First-principles data

[MACE-MPA-0 (machine-learned potential)] PtPd5Si3 [Amm2]: minimum optical phonon frequency ω_min at the Γ point (imaginary modes negative) = 42.83 cm-1
[PET-MAD-S 1.6+D3(BJ) (machine-learned potential)] InGaSb2 [P3m1]: minimum optical phonon frequency ω_min at the Γ point (imaginary modes negative) = 39.80 cm-1
[r2SCAN+rVV10] PbCdTe2 [R-3m]: minimum optical phonon frequency ω_min at the Γ point (imaginary modes negative) = 48.68 cm-1
[MACE-MPA-0+D3(BJ) (machine-learned potential)] Hf3Zr2S10 [C2/m]: minimum optical phonon frequency ω_min at the Γ point (imaginary modes negative) = 32.46 cm-1
[EAM (force field)] NiAgAl2 [R-3m] (remark: doubtful: it relaxed to a cell whose proportions differ from the given one's by over 8%): minimum optical phonon frequency ω_min at the Γ point (imaginary modes negative) = 57.82 cm-1
[LDA] GeSi3C3Sn [P3m1]: minimum optical phonon frequency ω_min at the Γ point (imaginary modes negative) = 60.39 cm-1
[PBEsol] GaVC2 [P63mc]: minimum optical phonon frequency ω_min at the Γ point (imaginary modes negative) = 78.11 cm-1
[PET-OMat-S (machine-learned potential)] CoCu3 [Fm-3m]: minimum optical phonon frequency ω_min at the Γ point (imaginary modes negative) = 180.5 cm-1
[MACE-MPA-0 (machine-learned potential)] ZnSnTe3 [R3m]: minimum optical phonon frequency ω_min at the Γ point (imaginary modes negative) = -32.83 cm-1
[LDA] HgSbS3 [P-1]: minimum optical phonon frequency ω_min at the Γ point (imaginary modes negative) = 18.72 cm-1
[SevenNet-l3i5 (machine-learned potential)] Ga3Al2P4As [R3m]: minimum optical phonon frequency ω_min at the Γ point (imaginary modes negative) = 49.50 cm-1
[PBEsol] Hg2Zn3S5 [R3m]: minimum optical phonon frequency ω_min at the Γ point (imaginary modes negative) = 20.88 cm-1
[PBEsol] RuNiGe2 [Pmn21]: minimum optical phonon frequency ω_min at the Γ point (imaginary modes negative) = 96.04 cm-1
[PBEsol] In3PAsSb [Cm]: minimum optical phonon frequency ω_min at the Γ point (imaginary modes negative) = 44.02 cm-1
[SevenNet-0 (machine-learned potential)] MoCrB2 [I41md]: minimum optical phonon frequency ω_min at the Γ point (imaginary modes negative) = 101.0 cm-1
[PBEsol] HfZr2N3 [C2/m]: minimum optical phonon frequency ω_min at the Γ point (imaginary modes negative) = 114.6 cm-1
[SevenNet-l3i5 (machine-learned potential)] TiWGe2Si2 [F222]: minimum optical phonon frequency ω_min at the Γ point (imaginary modes negative) = 110.8 cm-1
[PBE] W2GeSi3 [P4mm]: minimum optical phonon frequency ω_min at the Γ point (imaginary modes negative) = 127.5 cm-1
[MACE-MPA-0 (machine-learned potential)] Pb5S4Se [R-3m]: minimum optical phonon frequency ω_min at the Γ point (imaginary modes negative) = 17.90 cm-1
[SevenNet-0 (machine-learned potential)] In4GaAs5 [Imm2]: minimum optical phonon frequency ω_min at the Γ point (imaginary modes negative) = 44.85 cm-1
[PET-OMAD-S (machine-learned potential)] Zr3RhCu2 [Cmmm]: minimum optical phonon frequency ω_min at the Γ point (imaginary modes negative) = 33.84 cm-1
[PBE] NbMoN2 [P63/mmc]: minimum optical phonon frequency ω_min at the Γ point (imaginary modes negative) = 135.3 cm-1
[PBEsol] CoPtSi2 [Pmc21]: minimum optical phonon frequency ω_min at the Γ point (imaginary modes negative) = 93.36 cm-1
[PBE] Pb6SSe5 [C2/m]: minimum optical phonon frequency ω_min at the Γ point (imaginary modes negative) = 18.91 cm-1
[PET-MAD-S 1.6 (machine-learned potential)] IrPdGe [P4/nmm]: minimum optical phonon frequency ω_min at the Γ point (imaginary modes negative) = 50.70 cm-1
[PBE+D3(BJ)] SbVC2 [R3m]: minimum optical phonon frequency ω_min at the Γ point (imaginary modes negative) = 92.44 cm-1
[PBE] V2FePd [P4/mmm]: minimum optical phonon frequency ω_min at the Γ point (imaginary modes negative) = 65.77 cm-1
[PBE] TiIrO4 [P21/c]: minimum optical phonon frequency ω_min at the Γ point (imaginary modes negative) = -106.8 cm-1
[PET-OMat-S (machine-learned potential)] FeCo2Pd [P4mm]: minimum optical phonon frequency ω_min at the Γ point (imaginary modes negative) = 108.0 cm-1
[PET-MAD-S 1.6 (machine-learned potential)] Ag2CuSn [Pmn21]: minimum optical phonon frequency ω_min at the Γ point (imaginary modes negative) = 67.42 cm-1
[rigid-ion Morse (force field)] Mg2Ge3O8 [C2/m]: minimum optical phonon frequency ω_min at the Γ point (imaginary modes negative) = 165.0 cm-1
[PET-MAD-S 1.6 (machine-learned potential)] Ta2CuAl [Pmmm]: minimum optical phonon frequency ω_min at the Γ point (imaginary modes negative) = 61.05 cm-1